1. Cs2AgAuCl6 (I4/mmm), (100) surface, 7.2 Å film: r²SCAN conduction band minimum below the vacuum level 5.10 eV
2. Sr3YPd4 (Cm): PET-MAD-S 1.6 (machine-learned potential) bulk modulus 50 GPa
3. ScRhAs (Pnma), (001) facet, 15.0-Å-thick slab: PET-MAD-S 1.6 (machine-learned potential) specific surface energy 1.84 J/m^2
4. Ta2VMn2Co (Cmcm): r²SCAN density of states N(E) averaged over approximately E_F ± 0.4 eV 1.195 states/eV per atom, mixing energy relative to Ta2VMn3 and Ta2VCo3 in the P63/mmc structure 83.72 meV atom⁻¹
5. ScHfN (P3m1), neutral Hf vacancy, 27-atom cell: r²SCAN avg. 1NN radial relaxation around the defect (+ outward, − inward) 0.139 angstrom, largest host-atom relaxation distance 0.140 angstrom
6. MgV4GaC2 (P-6m2): PET-OMAD-S (machine-learned potential) isotropic shear modulus μ (Hill approximation) 87.78 GPa, E_VRH 217.2 GPa, elastic stiffness constant C11 258.5 GPa, elastic stiffness constant C12 82.39 GPa, elastic stiffness constant C13 78.28 GPa, elastic stiffness constant C33 245.4 GPa
7. MoRhP (Pnma), neutral Rh vacancy, 24-atom cell, from the pure elements: r²SCAN E_form 1.83 eV
8. BaMgBiH (P4/nmm), (101) facet, 8.4-Å-thick slab: HSE calculated direct gap E_g,dir 1.728 eV
9. VPt5Ni6 (Immm): r²SCAN (remark: without LO-TO splitting) highest Γ-point phonon frequency 253 1/cm
10. LaYBiTe (R3m), (11-20) facet, 9.0-Å-thick slab: r2SCAN+SOC work function 3.20 eV
11. NbFe2Pd9 (P4/mmm), neutral Pd-site vacancy (V_Pd) (site 1 of 4), cell size N_atoms = 48: r²SCAN (remark: not the ground state) density of states N(E) averaged over approximately E_F ± 0.4 eV 0.643 states/eV per atom, degree of spin polarisation around E_F -41.73 %, net spin magnetic moment per cell 36.1 Bohr magnetons, max. atomic spin moment m_s 3.564 Bohr magnetons
12. Fe4Co3 (I4/mmm), (101) facet, 8.3-Å-thick slab: PET-OMat-S (machine-learned potential) specific surface energy 2.70 J/m^2
13. Fe5Pt5Pd2 (C2/m), (100) surface, 6.0 Å film: MS1 net magnetization 1.22 Bohr magnetons per atom
14. LaRhGe (C2/m), (001) facet, 20.7-Å-thick slab: GGA-PBEsol density of states N(E) averaged over approximately E_F ± 0.2 eV 0.490 states/eV per atom
15. AcLaS4, thin film exposing the (010) face, about 8 Å thick, orientation given in the ordered crystal's axes, with yttrium in place of the outermost actinium: r²SCAN ionisation energy 4.78 eV
16. Hf2ZrVS8 (P2/m), N atom occupying a S lattice site (N_S) (next to 2 Hf and 1 V), substituted fraction x = 1/16: r2SCAN+D3(BJ) density of states N(E) averaged over approximately E_F ± 0.4 eV 0.112 states/eV per atom, degree of spin polarisation around E_F 63.10 %, net spin magnetic moment per cell 1 Bohr magnetons, max. atomic spin moment m_s 1.072 Bohr magnetons